First-principles data

Mn2GeSiTe6 in R3
functional: r2SCAN
volume: 29.7 Å³/atom

BaS2 in C2/c
functional: r²SCAN+rVV10
magnetic moment: 0.00 μB/atom